When the (10-10) surface of Rh2Ga2Ge (P-3m1) (7.2 Å film) is calculated with r2SCAN+D3(BJ)-ATM (remark: doubtful), the mean density of states in a window of roughly ±0.2 eV centred on E_F is 0.443 states/eV per atom.